[VASP (HSE06 single points, Freysoldt)] fourfold-coordinated vacancy next to Sn and Ti in polar HfO2 at Δμ(O) = −2 eV: first-electron trap depth = 2.85 eV, optical trap energy of the first electron = 4.35 eV